First-principles data

1. Au2Bi in contact with ZnO(000-1): r²SCAN with HSE06 band edges (remark: this method failed its lab check) n-SBH 0.17 eV, p-SBH 2.33 eV
2. hexagonal MoSe2(0001) covered by hexagonal TaSi2(0001): r²SCAN+rVV10 with HSE06 band edges (remark: this method failed a lab check: a barrier's change between two metals on one substrate) n-SBH 0.50 eV, p-SBH 0.90 eV
3. Sb in place of Si at the interface of CoSi2(001) on Si(001), sevenfold, 1.69×10¹⁴ per cm²: r²SCAN (remark: a nearly equal site gives another shift; an idealized interface; this method failed its lab check) n-type Schottky barrier Φ_Bn 0.44 eV, Schottky barrier height to p-type material, φ_Bp 0.33 eV
4. amorphous Ca0.8B0.2O1.1/GaN heterojunction: r²SCAN with hybrid band edges (remark: a learned potential made the glass; this method failed a lab check: barrier for electrons) conduction band offset (Ca0.8B0.2O1.1 relative to GaN) 1.483 eV
5. ErSi in contact with 4H-SiC(0001): r²SCAN with HSE06 band edges (remark: this method failed its lab check; 4f levels left out) n-SBH 1.09 eV, p-SBH 2.04 eV
6. cubic ZnSe(110) covered by cubic Co2MnSi(110): r²SCAN+rVV10 with HSE06 band edges (remark: this method failed a lab check: a barrier's change between two metals on one substrate) n-SBH 0.13 eV, p-SBH 2.21 eV
7. Cd in contact with CdS(000-1): r²SCAN with HSE06 band edges (remark: this method failed a lab check: a barrier's change between two contacts on one III–V crystal; this method failed a lab check: a barrier's change between two nitrides or other such compounds on Si or Ge) n-SBH 0.43 eV, p-SBH 1.73 eV
8. Nb5Si3 in contact with InAs(100): r²SCAN with HSE06 band edges (remark: this method failed its lab check) n-SBH -0.45 eV, p-SBH 0.70 eV
9. α-FeSi2 on Si(001), with segregated P: r²SCAN with HSE06 band edges (remark: this method failed its lab check) n-SBH 0.52 eV, p-SBH 0.60 eV
10. Zr-terminated CaZrO3(010)–Ag(001) interface: r²SCAN+rVV10 with HSE06 band edges n-SBH 2.18 eV
11. CuGa2 on 4H-SiC(000-1): r²SCAN with HSE06 band edges (remark: this method failed its lab check) n-SBH 1.98 eV, p-SBH 1.16 eV
12. R-3m Y2C(10-14) on Pnna GeAsSe(001): r²SCAN+rVV10 with HSE06 band edges (remark: this method failed a lab check: a barrier's change between two metals on one substrate) n-SBH 1.57 eV, p-SBH 0.71 eV
13. SiO2(001) [I-42d] covered by cubic Mo3Ga(100): r²SCAN+rVV10 with HSE06 band edges (remark: this method failed a lab check: a barrier's change between two metals on one substrate) n-SBH 3.06 eV, p-SBH 4.77 eV
14. monoclinic Mg3P2O8(011) covered by tetragonal TaO2(100): r²SCAN+rVV10 with HSE06 band edges (remark: this method failed a lab check: a barrier's change between two metals on one substrate) n-SBH 2.78 eV, p-SBH 4.47 eV
15. baddeleyite-structured ZrO2(001)–Rh(001) interface: r²SCAN+rVV10 with HSE06 band edges n-SBH 1.76 eV
16. Sr-terminated SrHfO3(010)–Sn(100) interface: r²SCAN+rVV10 with HSE06 band edges n-SBH 2.07 eV
17. TiIr3 in contact with CdTe(110): r²SCAN with HSE06 band edges (remark: this method failed its lab check) n-SBH 0.18 eV, p-SBH 1.06 eV
18. Ir(001) on Y2O3(110) (bixbyite structure): r²SCAN+rVV10 with HSE06 band edges n-SBH 2.57 eV
19. cubic GaAs(110) covered by cubic HfN(100): r²SCAN+rVV10 with HSE06 band edges (remark: this method failed a lab check: a barrier's change between two metals on one substrate) n-SBH 1.21 eV, p-SBH 0.10 eV
20. Gd in contact with ZnTe(001): r²SCAN with HSE06 band edges (remark: this method failed a lab check: a barrier's change between two contacts on one III–V crystal; this method failed a lab check: a barrier's change between two nitrides or other such compounds on Si or Ge; 4f levels left out) n-SBH 1.06 eV, p-SBH 0.90 eV
21. PdSi in contact with Si(100), with interfacial Ir: r²SCAN with HSE06 band edges (remark: this method failed its lab check) n-SBH 0.64 eV, p-SBH 0.48 eV
22. ML h-BN in contact with Ir(111): r²SCAN+rVV10 with HSE06 band edges n-SBH 3.711 eV, p-SBH 1.91 eV
23. VIr3 on SiGe(001): r²SCAN with HSE06 band edges (remark: this method failed its lab check) n-SBH 0.62 eV, p-SBH 0.41 eV
24. BaSi in contact with 4H-SiC(0001): r²SCAN with HSE06 band edges (remark: this method failed its lab check) n-SBH 0.97 eV, p-SBH 2.17 eV
25. W in contact with SiGe(110): r²SCAN with HSE06 band edges n-SBH 0.41 eV, p-SBH 0.62 eV
26. Zr3Cu4Si2 in contact with diamond(100): r²SCAN with HSE06 band edges (remark: this method failed its lab check) n-SBH 4.10 eV, p-SBH 1.20 eV
27. Fm-3m Pb(110) on Cc Cu2SiS3(010): r²SCAN+rVV10 with HSE06 band edges (remark: this method failed a lab check: a barrier's change between two metals on one substrate) n-SBH 1.64 eV, p-SBH 0.87 eV
28. IrO2 in contact with Ge(100): r²SCAN with HSE06 band edges (remark: this method failed its lab check) n-SBH 0.76 eV, p-SBH -0.11 eV
29. Ir(111) on Ti-ended CaTiO3(010) (orthorhombic perovskite structure): r²SCAN+rVV10 with HSE06 band edges n-SBH 0.91 eV
30. Ti3Au in contact with diamond(111): r²SCAN with HSE06 band edges (remark: this method failed its lab check) n-SBH 3.88 eV, p-SBH 1.42 eV
31. ZrIr2 on 3C-SiC(110): r²SCAN with HSE06 band edges (remark: this method failed its lab check) n-SBH 0.70 eV, p-SBH 1.52 eV
32. AlN(10−10)–Ni(111) interface: r²SCAN+rVV10 with HSE06 band edges n-SBH 3.17 eV